Calculated properties

Task: estimate the r²SCAN result for diffusion of the interstitial C along the coincidence interface of IrAl(110) with O-terminated α-quartz SiO2(0001) (coincidence-site match of 10:6 surface cells, θ = 0°, SiO2 strain 1.4%, -0.6%) (remark: this method missed its lab check; an idealized interface).
Answer: segregation energy relative to the same defect in bulk IrAl (negative = favourable) -4.98 eV